hexagonal gadolinium oxide(0001) surface [P-3m1, #164], 17.5 Å film
functional: rigid-ion Morse (force field)
surface energy: 0.55 J/m²

Cu5PdP2As2 [Fmm2]
functional: r2SCAN+rVV10
density of states within about 0.4 eV of the Fermi level: 0.504 states/eV per atom

HfSiSe [P4/nmm], (100) surface, 5.3 Å film
functional: DFT-HSE06
computed band gap: 0.00 eV

Hf5S6Se4 [P3m1, #156], Y dopant on a Hf site (Y_Hf) (site 4 of 5), 1 in 15
functional: vdW-DF-cx
remark: doubtful: it includes the strain energy of another functional's geometry
substitution energy: 0.21 eV